DFT results

We ran r²SCAN on tetragonal Cu₂InAlSe₄ (space group I4̄, no. 82) and found that its root-mean-square displacement of Cu along one axis at 298 K is 0.135 Å, its root-mean-square displacement of In along one axis at 298 K is 0.108 Å, its root-mean-square displacement of Al along one axis at 298 K is 0.100 Å and its root-mean-square displacement of Se along one axis at 298 K is 0.100 Å.

When rhombohedral Sb₄Se₃ (space group R3̄m, no. 166) is calculated with r2SCAN+rVV10, the root-mean-square displacement of Sb along one axis at 298 K is 0.135 Å and the root-mean-square displacement of Se along one axis at 298 K is 0.119 Å.

We ran r2SCAN+rVV10 on monoclinic Ba₃B₂S₆ (space group C2/c, no. 15) and found that its root-mean-square displacement of Ba along one axis at 298 K is 0.108 Å, its root-mean-square displacement of B along one axis at 298 K is 0.106 Å and its root-mean-square displacement of S along one axis at 298 K is 0.113 Å.

We ran r²SCAN on orthorhombic sodium zinc fluoride (space group Pnma, no. 62) and found that its root-mean-square displacement of Na along one axis at 298 K is 0.128 Å, its root-mean-square displacement of Zn along one axis at 298 K is 0.085 Å and its root-mean-square displacement of F along one axis at 298 K is 0.115 Å.

We ran r2SCAN+U on hexagonal Ba₃MnTi₂O₉ (space group P6₃mc, no. 186) and found that its root-mean-square displacement of Ba along one axis at 298 K is 0.074 Å, its root-mean-square displacement of Mn along one axis at 298 K is 0.059 Å, its root-mean-square displacement of Ti along one axis at 298 K is 0.060 Å and its root-mean-square displacement of O along one axis at 298 K is 0.078 Å.

When trigonal Sr₃Ga₃SbSi₂O₁₄ (space group P321, no. 150) is calculated with r²SCAN, the root-mean-square displacement of Sr along one axis at 298 K is 0.086 Å, the root-mean-square displacement of Ga along one axis at 298 K is 0.073 Å, the root-mean-square displacement of Sb along one axis at 298 K is 0.065 Å, the root-mean-square displacement of Si along one axis at 298 K is 0.072 Å and the root-mean-square displacement of O along one axis at 298 K is 0.096 Å.

When rhombohedral BiZn₂ScO₆ (space group R3, no. 146) is calculated with r²SCAN, the root-mean-square displacement of Bi along one axis at 298 K is 0.060 Å, the root-mean-square displacement of Zn along one axis at 298 K is 0.088 Å, the root-mean-square displacement of Sc along one axis at 298 K is 0.069 Å and the root-mean-square displacement of O along one axis at 298 K is 0.083 Å.

We ran r2SCAN+U on LiCo(SO4)F (space group P-1) and found that its root-mean-square displacement of Li along one axis at 298 K is 0.132 Å, its root-mean-square displacement of Co along one axis at 298 K is 0.086 Å, its root-mean-square displacement of S along one axis at 298 K is 0.080 Å, its root-mean-square displacement of O along one axis at 298 K is 0.107 Å and its root-mean-square displacement of F along one axis at 298 K is 0.102 Å.

We ran r²SCAN on stannite-type copper cadmium tin sulfide and found that its root-mean-square displacement of Cu along one axis at 298 K is 0.134 Å, its root-mean-square displacement of Cd along one axis at 298 K is 0.121 Å, its root-mean-square displacement of Sn along one axis at 298 K is 0.095 Å and its root-mean-square displacement of S along one axis at 298 K is 0.102 Å.

We ran r2SCAN+rVV10 on Mg2Al2S5 (space group P-3m1) and found that its root-mean-square displacement of Mg along one axis at 298 K is 0.103 Å, its root-mean-square displacement of Al along one axis at 298 K is 0.093 Å and its root-mean-square displacement of S along one axis at 298 K is 0.095 Å.

We ran r²SCAN on rhombohedral CaY₂ZrO₆ (space group R3, no. 146) and found that its root-mean-square displacement of Ca along one axis at 298 K is 0.076 Å, its root-mean-square displacement of Y along one axis at 298 K is 0.068 Å, its root-mean-square displacement of Zr along one axis at 298 K is 0.063 Å and its root-mean-square displacement of O along one axis at 298 K is 0.080 Å.

We ran r2SCAN+rVV10 on rhombohedral Bi₁₀Te₃ (space group R3̄m, no. 166) and found that its root-mean-square displacement of Bi along one axis at 298 K is 0.126 Å and its root-mean-square displacement of Te along one axis at 298 K is 0.109 Å.

We ran r²SCAN on orthorhombic calcium thioaluminate (space group Cccm, no. 66) and found that its root-mean-square displacement of Ca along one axis at 298 K is 0.121 Å, its root-mean-square displacement of Al along one axis at 298 K is 0.095 Å and its root-mean-square displacement of S along one axis at 298 K is 0.100 Å.

We ran r2SCAN+U on vanadium dioxide(R) and found that its root-mean-square displacement of V along one axis at 298 K is 0.069 Å and its root-mean-square displacement of O along one axis at 298 K is 0.072 Å.

When CsLuS2 (space group P63/mmc) is calculated with r2SCAN+rVV10, the root-mean-square displacement of Cs along one axis at 298 K is 0.116 Å, the root-mean-square displacement of Lu along one axis at 298 K is 0.084 Å and the root-mean-square displacement of S along one axis at 298 K is 0.089 Å.

We ran r2SCAN+rVV10 on rhombohedral YInSe₂ (space group R3̄m, no. 166) and found that its root-mean-square displacement of Y along one axis at 298 K is 0.096 Å, its root-mean-square displacement of In along one axis at 298 K is 0.179 Å and its root-mean-square displacement of Se along one axis at 298 K is 0.102 Å.

We ran r²SCAN on Al5O3N3 (space group Pmm2) and found that its root-mean-square displacement of Al along one axis at 298 K is 0.062 Å, its root-mean-square displacement of O along one axis at 298 K is 0.075 Å and its root-mean-square displacement of N along one axis at 298 K is 0.062 Å.

When rhombohedral La₃YO₆ (space group R3̄, no. 148) is calculated with r²SCAN, the root-mean-square displacement of La along one axis at 298 K is 0.071 Å, the root-mean-square displacement of Y along one axis at 298 K is 0.070 Å and the root-mean-square displacement of O along one axis at 298 K is 0.088 Å.

When tetragonal BaSrMn₂O₅ (space group P4/mmm, no. 123) is calculated with r2SCAN+U, the root-mean-square displacement of Ba along one axis at 298 K is 0.074 Å, the root-mean-square displacement of Sr along one axis at 298 K is 0.068 Å, the root-mean-square displacement of Mn along one axis at 298 K is 0.058 Å and the root-mean-square displacement of O along one axis at 298 K is 0.079 Å.

When cubic Cu₇Ag (space group Fm3̄m, no. 225) is calculated with r²SCAN, the root-mean-square displacement of Cu along one axis at 298 K is 0.087 Å and the root-mean-square displacement of Ag along one axis at 298 K is 0.073 Å.

When triclinic Rb₂USi₄O₁₂ (space group P1̄, no. 2) is calculated with r²SCAN, the root-mean-square displacement of Rb along one axis at 298 K is 0.185 Å, the root-mean-square displacement of U along one axis at 298 K is 0.093 Å, the root-mean-square displacement of Si along one axis at 298 K is 0.095 Å and the root-mean-square displacement of O along one axis at 298 K is 0.130 Å.

We ran r²SCAN on RbGdO2 (space group R-3m) and found that its root-mean-square displacement of Rb along one axis at 298 K is 0.110 Å, its root-mean-square displacement of Gd along one axis at 298 K is 0.070 Å and its root-mean-square displacement of O along one axis at 298 K is 0.085 Å.

When B-type erbium monosilicate is calculated with r²SCAN, the root-mean-square displacement of Er along one axis at 298 K is 0.067 Å, the root-mean-square displacement of Si along one axis at 298 K is 0.063 Å and the root-mean-square displacement of O along one axis at 298 K is 0.086 Å.

When B27 hafnium monoboride is calculated with r²SCAN, the root-mean-square displacement of Hf along one axis at 298 K is 0.049 Å and the root-mean-square displacement of B along one axis at 298 K is 0.066 Å.

When cubic RhPTe (space group P2₁3, no. 198) is calculated with r²SCAN, the root-mean-square displacement of Rh along one axis at 298 K is 0.056 Å, the root-mean-square displacement of P along one axis at 298 K is 0.063 Å and the root-mean-square displacement of Te along one axis at 298 K is 0.058 Å.

When orthorhombic Sr₃AlP₃ (space group Cmce, no. 64) is calculated with r2SCAN+rVV10, the root-mean-square displacement of Sr along one axis at 298 K is 0.102 Å, the root-mean-square displacement of Al along one axis at 298 K is 0.090 Å and the root-mean-square displacement of P along one axis at 298 K is 0.098 Å.

When Gd3Au3Bi4 (space group I-43d) is calculated with r2SCAN+rVV10, the root-mean-square displacement of Gd along one axis at 298 K is 0.096 Å, the root-mean-square displacement of Au along one axis at 298 K is 0.101 Å and the root-mean-square displacement of Bi along one axis at 298 K is 0.088 Å.

When orthorhombic BaSm₂NiO₅ (space group Immm, no. 71) is calculated with r2SCAN+U, the root-mean-square displacement of Ba along one axis at 298 K is 0.104 Å, the root-mean-square displacement of Sm along one axis at 298 K is 0.062 Å, the root-mean-square displacement of Ni along one axis at 298 K is 0.076 Å and the root-mean-square displacement of O along one axis at 298 K is 0.091 Å.

When tetragonal Han purple (space group I4₁/acd, no. 142) is calculated with r²SCAN, the root-mean-square displacement of Ba along one axis at 298 K is 0.103 Å, the root-mean-square displacement of Cu along one axis at 298 K is 0.083 Å, the root-mean-square displacement of Si along one axis at 298 K is 0.081 Å and the root-mean-square displacement of O along one axis at 298 K is 0.114 Å.

When monoclinic Cu₂SiTe₃ (space group Cc, no. 9) is calculated with r2SCAN+rVV10, the root-mean-square displacement of Cu along one axis at 298 K is 0.125 Å, the root-mean-square displacement of Si along one axis at 298 K is 0.100 Å and the root-mean-square displacement of Te along one axis at 298 K is 0.101 Å.

We ran r2SCAN+U on triclinic titanium(III) sulfate (space group P1̄, no. 2) and found that its root-mean-square displacement of Ti along one axis at 298 K is 0.081 Å, its root-mean-square displacement of S along one axis at 298 K is 0.084 Å and its root-mean-square displacement of O along one axis at 298 K is 0.125 Å.

When triclinic CuS₂O₇ (space group P1̄, no. 2) is calculated with r²SCAN, the root-mean-square displacement of Cu along one axis at 298 K is 0.111 Å, the root-mean-square displacement of S along one axis at 298 K is 0.108 Å and the root-mean-square displacement of O along one axis at 298 K is 0.134 Å.